1. AlGa5Te5Se, 2D slab: DFT-r2SCAN CBM depth below vacuum 3.76 eV
2. Na2MnCl4 in Pbam, (010) surface, 5.9 Å film: BLYP CBM depth below vacuum 3.03 eV
3. W2MoS3Se3 in Cm, sheet, 1 layer: rev-vdW-DF2 (remark: doubtful) CBM depth below vacuum 4.00 eV
4. Mg2PBr (11-20) in R3m, 4.2 Å slab: PBE0@PBE CBM depth below vacuum 2.96 eV
5. 3R-MoS2 in R3m, sheet, 2 layers: DFT (LDA) (remark: doubtful) CBM depth below vacuum 4.36 eV [experiment: MoS2 (P63/mmc): electron affinity = 4 eV]
6. Li2GeO3 (100) in Cmc2_1, 9.7 Å slab: HSE06@PBE CBM depth below vacuum 1.84 eV
7. ordered Hf0.5Zr0.5O2 (100) in Cmmm, 10.4 Å slab: DFT-PBE CBM depth below vacuum 4.36 eV
8. ordered Na0.5Li0.5Cl (110) in P4/mmm, 8.1 Å slab: DFT-PBEsol CBM depth below vacuum 1.41 eV
9. MoSe2, vanadium replacing molybdenum in a sheet, 25% V substitution: DFT-r2SCAN CBM depth below vacuum 5.53 eV
10. zinc-blende SiGe in F-43m, (110) surface, 9.8 Å film, hydrogen-capped: DFT-PBE CBM depth below vacuum 3.12 eV
11. wurtzite AlN (10-10), 13.5 Å slab: HSE06@PBE CBM depth below vacuum 2.53 eV [experiment: AlN (P63mc): electron affinity = 1.9 eV]
12. InGa5As6 (010) in Cm, 6.2 Å slab: DFT (LDA) CBM depth below vacuum 4.96 eV
13. ordered SnS1.5Se0.5 in Cm, 2D slab, 2L: PBE+D3 (remark: doubtful) CBM depth below vacuum 5.31 eV
14. rutile TiO2 in P42/mnm, (110) surface, 9.7 Å film: r²SCAN+rVV10 CBM depth below vacuum 5.96 eV [experiment: TiO2 (rutile, P42/mnm): electron affinity = 3.9 eV (approximate)]
15. α-NaFeO2 in R-3m, (11-20) surface, 6.1 Å film: DFT-r2SCAN (remark: not the ground state) CBM depth below vacuum 1.80 eV
16. A-type Y2O3 (0001) in P-3m1, 17.3 Å slab: BLYP CBM depth below vacuum 1.83 eV [experiment: Y2O3 (Ia-3): electron affinity = 1.84 eV]